Calculated properties

| formula | theory | interface spacing [Å] |
|---|---|---|
| SiO2(111) (α-cristobalite structure)–Ag(111) interface | r2SCAN+rVV10 | 2.75 |
| LaOBr(001) (matlockite structure)–Al3Sc(111) interface | r2SCAN+rVV10 | 3.18 |